DFT results

With ωB97M-V//ωB97X-D3(BJ), we obtain for the ZnBr + Br⁺ dissociation channel of isolated ZnBr2⁺ (remark: not checked against measurements) a dissociation energy D_0 of 4.73 eV.

With ωB97M-V//ωB97X-D3(BJ), we obtain for the gas-phase dissociation ZnMe(tBu)⁺ → ZnMe + tBu⁺ (remark: not checked against measurements) a dissociation energy D_0 of 1.41 eV.

Calculations on the gas-phase dissociation InCl2(StBu)⁻ → InCl(StBu)⁻ + Cl with ωB97M-V//ωB97X-D3(BJ) (remark: not checked against measurements) yield a dissociation energy D_0 of 2.96 eV.

With ωB97M-V//ωB97X-D3(BJ), we obtain for the gas-phase dissociation Rh(EtCp)(CO)⁺ → Rh(CO) + EtCp⁺ (remark: not checked against measurements; a ground state's spin is unsure) a dissociation energy D_0 of 4.25 eV.